[hybrid DFT (HSE06)] O-site F dopant in a-InGaZnO4 (3 K/ps quench), nearest neighbors of the original O atom: Ga (1.90 Å), Zn (1.92 Å), Zn (2.01 Å), In (2.30 Å) (remark: a learned potential made the glass; not checked against measurements; one site in one model; includes a lasting rearrangement of the glass): Fermi level, counted upwards from the conduction band minimum, at which the ion takes two electrons and parts into a neutral O vacancy and a distant ion (charge +1) = 0.57 eV
[r²SCAN on HSE06 geometries] wurtzite gallium nitride, Li_i-Mn_Ga pair, charge 0, spin 5/2, about Cs symmetry, nucleus: N with 1 Li at 1.94 Å, 3 Ga at 1.94 to 1.95 Å and 1 Mn at 2.15 Å, 2.15 Å from the atom with the most spin: ¹⁴N nuclear quadrupole coupling constant = -1.30 MHz, local spin population from Voronoi analysis = 0.069 electrons
[r²SCAN+rVV10] α-cristobalite SiO2(101) with 4.9 Q3 silanols (single Si-OH) per nm², reaction O-Co(iPr-amd)* + HCOOH → O-Co(O2CH)* + HiPr-amd (co-reactant's ligand exchange; following O-H* + Co(iPr-amd)2 → O-Co(iPr-amd)* + HiPr-amd; the grafted Co is bonded to one O and one OH of the surface; iPr-amd = N,N'-diisopropylacetamidinato), 1.63 nm² supercell (remark: the reference surface isn't in its lowest form; the reference surface relaxed to a lower form): zero-point energy correction to the activation energy from the adsorbed state = -0.01 eV, ΔZPE of the transition state relative to the separated reactants = 0.00 eV, change in the pre-reaction adsorption energy on including ZPE = 0.01 eV, ΔE_ZPE of the overall reaction, from separated reactants to separated products = 0.05 eV
[hybrid DFT (HSE06)] interstitial H in amorphous Sn-Zn oxide (Sn:Zn = 1:2), mean over sites (remark: a learned potential made the glass; not checked against measurements; in r2SCAN it would probably ionise first at some sites): smallest activation energy for an elementary H jump between metal cations, charge state -1 = 0.98 eV